Computed values

| Compound | Space group | Method | Lowest optical phonon at the zone centre (negative if imaginary) [cm⁻¹] |
|---|---|---|---|
| SrPd2Pb2 | P4/nmm | GGA-PBEsol | -34.76 |